Simulation summary

1. tetragonal GaInCuAgSe₄ [I4̄]: r2SCAN+rVV10 rigidity modulus 20.2 GPa, modulus of elasticity 54.7 GPa, ν 0.36, volumetric mass density 5.73 g/cm³, bulk modulus under hydrostatic loading 63.1 GPa, universal anisotropy index (5G_V/GR + KV/KR − 6) 0.94
2. tetragonal Ga₂Au₂La [I4/mmm]: r²SCAN n(La 5d) per atom summed over filled states 2.0, EF-referenced center of mass of the occupied La 5d partial DOS -2.42 eV, n(La 4f) per atom summed over filled states 0.2, EF-referenced center of mass of the occupied La 4f partial DOS -1.79 eV, n(Au 5d) per atom summed over filled states 9.5, EF-referenced center of mass of the occupied Au 5d partial DOS -5.22 eV
3. monoclinic Fe₂CuCaBa₂F₁₄ [C2/c]: r2SCAN+U formation energy -3.28 eV atom⁻¹
4. orthorhombic Mn₂Li₃Cl₇ [Cmc2₁]: HSE06 calculated smallest direct gap 5.64 eV
5. Sc6InGa [P4/mmm]: r²SCAN magnetic moment 0.48 Bohr magnetons per atom
6. monoclinic C₁₆H₁₄CuO₆ [P2₁/c]: r2SCAN+rVV10 single-crystal elastic constant C44 12.4 GPa, single-crystal elastic constant C55 5.9 GPa, single-crystal elastic constant C66 8.3 GPa, single-crystal elastic constant C15 2.8 GPa, single-crystal elastic constant C25 0.5 GPa, single-crystal elastic constant C35 0.1 GPa
7. Ra2CmTaO6 [Fm-3m]: r²SCAN radium electric field gradient (Vzz) -0.006 ×10²¹ V/m², EFG asymmetry parameter η at the Ra site 0.00, tantalum electric field gradient (Vzz) -0.007 ×10²¹ V/m², EFG asymmetry parameter η at the Ta site 0.00, unsigned quadrupole coupling constant (QCC) of Ta 0.537 MHz, highest Ta NQR frequency 0.115 MHz
8. monoclinic AcOHBr₂ [P2₁/m]: r2SCAN+rVV10 calculated smallest direct gap 4.89 eV, bandgap calculated with spin–orbit coupling (SOC) 4.41 eV
9. C8H12BGaIN4S2 [C2/m]: r2SCAN+rVV10 E_above_hull 263 meV per atom, cohesive energy 4.50 eV atom⁻¹, volumetric mass density 2.15 g/cm³, E_form (SOC) -0.156 eV atom⁻¹
10. orthorhombic PtRhLa₂ [Amm2]: r²SCAN bare intraband plasma frequency ħω_p 4.39 eV, minimum principal-axis bare plasma energy ħω_p,min 3.89 eV, lowest plasmon energy 10.67 eV, solar energy absorption of an opaque layer 45 %, visible light transmittance of a 10 nm film 20 %, hyperbolic bandwidth 0.00 eV
11. tetragonal Pt₂FeMg [P4/mmm]: r²SCAN ε2^inter(0.5 eV) 64, ε2^inter(0.75 eV) 48, ε2^inter(1 eV) 40, ε2^inter(1.25 eV) 44, ε2^inter(1.5 eV) 42, ε2^inter(2 eV) 36
12. Pd5SnBi [P4/mmm]: r²SCAN density of states at the Fermi level with spin-orbit coupling 0.31 per eV per atom